Simulation summary

Crystal; System; Functional; Remark; dNN of Co [Å]
extra Co atom in ordinary-density amorphous SiO2 built by bond switching; q = -1, ensemble mean over amorphous models, lowest-energy site in each; r2SCAN meta-GGA; "this method missed its lab check; the glass is a bond-switching model"; 1.94